Simulation summary

Au5Zn (space group P-62m), -1.5% uniaxial strain along [0001] by PET-OMat-S (machine-learned potential) → energy relative to the unstrained cell 1.122 meV/atom, uniaxial stress, positive in tension -1.364 GPa
C₆H₁₁NO₅ (space group P1), uniaxially strained by +1% along [010] by rVV10 → energy relative to the unstrained cell 0.111 meV/atom, uniaxial stress, positive in tension 0.408 GPa
KTlCl₄ (space group I4₁/a), +4.5% equibiaxial strain in (100) by PET-MAD-S 1.6 (machine-learned potential) → energy relative to the unstrained cell 5.687 meV/atom, mean in-plane stress, positive in tension 0.630 GPa
Ba4Ta2O9 (space group P63/m), -2.4% uniaxial strain along [1-100] by DFT (PBEsol) → energy relative to the unstrained cell 3.242 meV/atom, uniaxial stress, positive in tension -2.332 GPa
CdZn₄Se₄Te (space group R3m), +2% equibiaxial strain in (0001) by PET-OMat-S (machine-learned potential) → energy relative to the unstrained cell 5.392 meV/atom, mean in-plane stress, positive in tension 1.659 GPa
Al₃B₄P₅As₂ (space group Imm2), -1.5% equibiaxial strain in (010) by PET-OMAD-S+D3(BJ) (machine-learned potential) → energy relative to the unstrained cell 5.745 meV/atom, mean in-plane stress, positive in tension -4.058 GPa
MoWCo4Ni2 (space group Cmmm), -2.4% biaxial strain in the (010) plane by EAM (force field) (remark: doubtful: it relaxed to a cell whose proportions differ from the given one's by over 8%) → energy relative to the unstrained cell 9.215 meV/atom, mean in-plane stress, positive in tension -5.777 GPa
PbSnO3 (space group I4/mcm), +1.5% biaxial strain in the (001) plane, other dimensions held by rMS-RPBEl → energy relative to the unstrained cell 5.017 meV/atom, mean in-plane stress, positive in tension 4.559 GPa
Ga6P2AsSb3 (space group P3m1), +2% biaxial strain in the (0001) plane by DFT-LDA → energy relative to the unstrained cell 8.314 meV/atom, mean in-plane stress, positive in tension 2.752 GPa
Ba3Mg2Cu2As4 (space group P-3m1), +2% uniaxial strain along [11-20] by r2SCAN meta-GGA → energy relative to the unstrained cell 2.769 meV/atom, uniaxial stress, positive in tension 1.750 GPa
Ni₃Fe (space group Pmmn), -1% equibiaxial strain in (001) by SevenNet-0 (machine-learned potential) → energy relative to the unstrained cell 1.792 meV/atom, mean in-plane stress, positive in tension -2.615 GPa
HfZrO₄ (space group P-4m2), under biaxial strain of +2.4% in the (001) plane, other dimensions fixed by rev-vdW-DF2 → energy relative to the unstrained cell 22.73 meV/atom, mean in-plane stress, positive in tension 12.90 GPa
MgPb₃Se₂Te₂ (space group R3m), -2% equibiaxial strain in (10-10) by PET-OMat-S (machine-learned potential) → energy relative to the unstrained cell 4.657 meV/atom, mean in-plane stress, positive in tension -1.258 GPa
GaAl3As2P2 (space group Pm), -3% uniaxial strain along [010] by r2SCAN meta-GGA → energy relative to the unstrained cell 8.269 meV/atom, uniaxial stress, positive in tension -4.147 GPa
BaCd₂P₂ (space group P-3m1), -1.5% equibiaxial strain in (11-20) by DFT (PBEsol) → energy relative to the unstrained cell 4.545 meV/atom, mean in-plane stress, positive in tension -1.907 GPa
W₂MoCo₃ (space group Pmm2), +2.4% equibiaxial strain in (010) by HSE06 hybrid DFT (remark: doubtful) → energy relative to the unstrained cell 15.17 meV/atom